DFT results

When H2 adsorbed on a full inhibitor layer of HCOOH (bound by HCOOH → CHO2* + ½ H2; 5.6 per nm²) on bare TiN(100) surface (1.78 nm² cell) is calculated with r2SCAN+rVV10, the d(H_ads–O_surf), shortest is 2.74 angstrom and the net molecular charge in the adsorbed state (Bader partitioning) is 0.00 e.

We ran r2SCAN+rVV10 on tricarbonyl(trimethylenemethane)ruthenium adsorbed on NH<sub>2</sub>-functionalized α-cristobalite SiO<sub>2</sub>(101) (4.9 groups nm⁻²) (1.63 nm² cell) (remark: the slab has a lower form; the surface is metastable, as it has a lower form) and found that its d(H_ads–O_surf), shortest is 2.38 angstrom and its net molecular charge in the adsorbed state (Bader partitioning) is -0.01 e.